{"compound": "interstitial H near the interface of a-SiO₂ on a-InGaZnO₄ (interface model 2)", "system": "1.5 Å into the amorphous SiO2 from interface 1, bonded to 1 O at charge +1, bonded to 1 O at charge -1", "method": "DFT-HSE06", "remark": "one site in one model; one charge is only metastable; the H stays a proton, with its electrons on the stack's own atoms; its depth differs with its charge; this method missed its lab check", "(+1/0) charge transition level above the a-InGaZnO₄ VBM [eV]": 4.14, "energy from the +1/0 transition level up to the amorphous InGaZnO₄ CBM [eV]": -1.52, "(+1/0) charge transition level above the a-SiO₂ VBM [eV]": 5.53, "energy from the +1/0 transition level up to the amorphous SiO₂ CBM [eV]": 1.94}